r2SCAN+rVV10 predicts that NbCl5/fluorinated m-HfO2(-111) (18.3 F nm⁻²) (molecularly adsorbed at 0.76 per nm²) (remark: partly dissociated, with a bond stretched by over 18%; the surface is metastable, as it has a lower form; a bond of the surface opens) has a shortest bond from adsorbate Cl to surface Hf of 2.43 Å, a shortest bond from adsorbate Nb to surface F of 2.08 Å and a largest change in Nb-Cl bond length on adsorption of 0.571 Å.